ZnIn2GeO6 (P-6m2); MACE-MPA-0 (machine-learned potential); bulk elastic modulus: 113 GPa